Q: What does DD-r²SCAN give for a substitutional nickel impurity at the aluminum site in rhombohedral lanthanum aluminate [R-3c] (ground-state configuration in each charge state) (remark: rough, as the host's stress is far from linear; the supercell may bias an open shell's anisotropy; not checked against measurements)?
A: The slope of the formation energy with tensile biaxial strain in the (001) plane (charge 0) is -47 meV/%, the slope of the formation energy with tensile strain under uniaxial stress along [100] (charge 0, minimum over orientations) is -26 meV/% and the slope of the formation energy with tensile strain under uniaxial stress along [100] (charge 0, maximum over orientations) is 5 meV/%.

Task: estimate the rev-vdW-DF2//r²SCAN+rVV10 result for the removal of one surface atom as GaCl3(g) on GaN(10-10), with one NH2 on each top Ga and one H on each top N, after adsorbing 8.1 HCl per nm² (0.99 nm² cell) (remark: not checked against measurements; an upper bound).
Answer: removal energy (at the easiest site found, with any ligands taken from the surface) 3.60 eV

Task: estimate the DFT (PBEsol) result for the [0001] step on the (10-10) surface of cobalt [P63/mmc] ((6-1-50) vicinal slab, no reconstruction, step height 1 layer, terrace width 13.5 Å, short first interlayer spacing on the terrace, lowest-energy step-edge termination (PBEsol), minimum coordination number 7 at Co, mean for Co sites of coordination number 11 within 2.92 Å).
Answer: outward displacement from the bulk site (normal to the vicinal surface) 0.04 Å, mean change in its bond lengths from the bulk -0.3 %, centre of its occupied d states (relative to the Fermi level) -2.20 eV and atomic magnetic moment 1.59 μB

Task: estimate the HSE06 hybrid DFT result for Be on Si's site next to Ti on Si's site in 4H-SiC [P63mc] (4H polytype, charge -1, spin 1/2, on the hexagonal site of Si and the quasi-cubic site of Si, about C1 symmetry, nucleus: Ti with 4 C at 1.95 to 2.06 Å, part of the defect, 4.42 Å from the atom with the most spin) (remark: not checked against measurements).
Answer: quadrupole coupling eQVzz/h of ⁴⁷Ti 22.2 MHz and field-gradient asymmetry η 0.53

Q: What does r²SCAN+rVV10//rev-vdW-DF2 give for the decomposition of surface-bound CO2 to surface-bound CO and O on Al-terminated RuAl(100) bearing a CO precoverage of 11.2 per nm² (lateral cell area: 1.07 nm²) (remark: the same calculation in rev-vdW-DF2 missed its lab check on clean surfaces' barriers; the layer rearranges into a higher form than its reference, and a lower one may exist; the top lies below the separated reactants or products)?
A: The reverse activation barrier from the separately adsorbed products is -0.01 eV and the energy of the transition state relative to the gas-phase reactant is 0.55 eV.

Q: What does PBEsol ΔSCF on r²SCAN+rVV10 geometries give for a C atom (in C6H15O6Si; bonded to 3 H and C; one of 3 alike) of the adsorbed product of the step O-Si(OEt)3* + O3 → O-Si(OEt)2(OCHMe-OOOH)* (earlier: Si(OEt)4 binds at O-H and loses OEt as EtOH) on low-cristobalite SiO2 (101) facet terminated by single silanols at 4.9/nm² (0.61 nm⁻² coverage) (remark: not checked against measurements; the product may have lower forms)?
A: The core-level C 1s binding-energy shift (relative to C bonded to 3 H and C in gaseous Si(OEt)4) is 0.28 eV.

Q: What does PBEsol with a finer k-mesh on r²SCAN+rVV10 geometries give for a wurtzite AlN(0001) capacitor with short-circuited Pt(111) electrodes (8 cation planes thick, fcc Pt strained to fit the film, abrupt single-domain model, with 1/3 N added for each outermost cation at its top interface, at the top electrode) (remark: the same calculation in r2SCAN+rVV10 missed its lab check; an electrode reconstructed; includes any change in the interface's bonding)?
A: The change in the electron barrier on polarization switching (pointing away from the electrode minus toward it) is -0.42 eV.

Task: estimate the harmonic transition-state theory on r²SCAN+rVV10//rev-vdW-DF2 result for the reaction Rh(CH2CHCHCH2)(Cp)* → Rh(CH2CHCHCH)(Cp)* + H* on Rh(111) precovered with 12.7 H per nm² (lateral cell area: 1.57 nm²) (remark: the same calculation in rev-vdW-DF2 missed its lab check on clean surfaces' barriers; an adsorbate's ring lies on the surface, and has nearly left its metal; an adsorbed state may be short-lived; the slab's lower magnetic state isn't used; may be too fast, as any rise to the separated fragments isn't counted).
Answer: log10 of the forward rate constant in s⁻¹ (200 °C) 2.5, log10 of the forward rate constant in s⁻¹ (300 °C) 4.3 and log10 of the forward rate constant in s⁻¹ (400 °C) 5.5

Q: What does PW6B95-D3(BJ)//ωB97X-D3(BJ) give for the pre-reactive complex in the gas-phase reaction of WCl5 with CH3C(O)OH forming W(CH3C(O)O)Cl4 and HCl (spin-1/2 state) (remark: not checked against measurements; strong spin-orbit coupling is left out)?
A: The enthalpy at 298 K relative to the separated reactants is -89.6 kJ/mol.

Task: estimate the LAK on r²SCAN geometries result for an O atom (bonded to 2 In and 1 Ga; 3.39 Å from the defect) at interstitial H (charge -1; as a hydroxyl; nearest metals In at 2.6 Å, In at 2.6 Å, In at 3.0 Å, In at 3.0 Å and Ga at 3.2 Å) in amorphous In-Ga oxide (In:Ga = 3:1) (remark: such values missed their lab check; a learned potential made the glass; it may ionize in a larger cell; metals trap two of the electrons, and in HSE06 such forms are almost never as stable as charge +1; includes a lasting rearrangement of the glass).
Answer: quadrupole coupling C_Q of ¹⁷O 5.31 MHz

Q: What does r²SCAN ΔSCF on r²SCAN+rVV10 geometries give for an O atom (in C2F3O2; bonded to C, and to 2 Y of the surface) of the adsorbed product of the step OH* + CF3COOH → O2CCF3* + H2O on hydroxyl-terminated bixbyite Y2O3(111) with 3.1 bridging OH groups per square nanometer (0.52 nm⁻² coverage) (remark: its lab check passed, but had no case like this; the product may have lower forms)?
A: The core-level O 1s binding energy (from the vacuum level of the adsorbate-free surface, calibrated to one measured line) is 536.63 eV, the core-level O 1s binding-energy shift (relative to the substrate's own line) is 3.74 eV, the initial-state part of the O 1s shift (relative to the substrate's own line) is 2.58 eV and the final-state (screening) part of the O 1s shift (relative to the substrate's own line) is 1.16 eV.

Q: What does r2SCAN meta-GGA give for a Zn atom (neighbours O at 1.94, 2.02, 2.06 and 2.10 Å; nearest metal Zn at 2.93 Å; 4.0 Å from the defect) at an O vacancy holding one H (charge 0; as H on metal; the missing O was bonded to 2 In and 2 Zn; nearest metals Zn at 1.8 Å, Zn at 2.1 Å, In at 2.5 Å, In at 2.8 Å and In at 3.1 Å) in amorphous In-Zn mixed oxide with a molar In-to-Zn ratio of 2:1 (remark: not checked against measurements; a learned potential made the glass; it may ionize in a larger cell; the isotropic part lacks core polarization; this form is never the stable one in HSE06)?
A: The isotropic ⁶⁷Zn hyperfine coupling is 28.3 MHz, the principal ⁶⁷Zn hyperfine value (smallest in size) is 23.8 MHz, the principal ⁶⁷Zn hyperfine value (middle in size) is 25.4 MHz and the principal ⁶⁷Zn hyperfine value (largest in size) is 35.7 MHz.

Task: estimate the HSE06 on r²SCAN geometries result for a Ga atom (neighbours O at 1.85, 1.94, 1.97, 1.99 and 2.04 Å; nearest metal Ga at 2.84 Å; 4.25 Å from the defect) at an O vacancy with one H 3.6 Å away (charge 0; as H on metal; the missing O was bonded to 3 In and 1 Ga; the metals nearest to the vacant site are Zn at 1.7 Å, Ga at 1.8 Å, In at 2.5 Å, Zn at 2.9 Å and Zn at 3.5 Å) in amorphous In-Ga-Zn-O (In:Ga:Zn = 3:1:2) (remark: not checked against measurements; a learned potential made the glass; this method's Ga and In couplings were 30 to 70% too small in two measured radicals; the isotropic part lacks core polarization; this form is never the stable one in HSE06).
Answer: isotropic ⁶⁹Ga hyperfine coupling 45.7 MHz, principal ⁶⁹Ga hyperfine value (smallest in size) 43.9 MHz, principal ⁶⁹Ga hyperfine value (middle in size) 44.3 MHz and principal ⁶⁹Ga hyperfine value (largest in size) 49.0 MHz

Q: What does DD-r²SCAN give for a substitutional manganese impurity at the aluminum site in w-aluminum nitride (net magnetization 2 μB (q = +2), 3 μB (q = +1)) (remark: such values missed their lab check)?
A: The vertical emission energy if radiative (electron capture at charge +2) is 4.77 eV, the vertical photoionization energy (electron release from charge +1) is 6.43 eV, the vertical emission energy if radiative (hole capture at charge +1) is 0.22 eV and the vertical photoionization energy (hole release from charge +2) is 1.88 eV.

Task: estimate the r²SCAN+rVV10 result for the band of the C-O stretch of CO bonded to Mo (the 3rd highest in wavenumber of 3 such; one mode per cell) at the reacting site after the step Mo(CO)6 → Mo(CO)5* + CO* on W(110) (clean) (A_cell = 1.1 nm²) (remark: not checked against measurements; the product may have lower forms).
Answer: infrared intensity (per cell, field normal to the surface) 44 km/mol

Task: estimate the r2SCAN meta-GGA result for an O atom (bonded to 4 In at 2.15 to 2.26 Å) in amorphous In-Ga-Zn oxide (In:Ga:Zn = 10:1:1) (defect-free, quenched sample 5) (remark: such values missed their lab check; a learned potential made the glass).
Answer: quadrupole coupling C_Q of ¹⁷O -1.37 MHz and field-gradient asymmetry η 0.27